DFT results

formula, system, functional, remark, reaction enthalpy at 298 K [eV]
the reaction Mo(PhEt)2(g) + 32 N2O(g) → Mo(s) + 16 CO2(g) + 10 H2(g) + 32 N2(g), PhEt: ethylbenzene, ωB97M-V with measured sublimation enthalpies, this method missed its lab check, -95.71
reaction Ru(acac)2(CO)2(g) + 2 H2(g) → Ru(s) + 9/2 C2H4(g) + 3 CO2(g), acac: acetylacetonate, ωB97M(2) with measured sublimation enthalpies, the same calculation in ωB97M-V missed its lab check, 1.98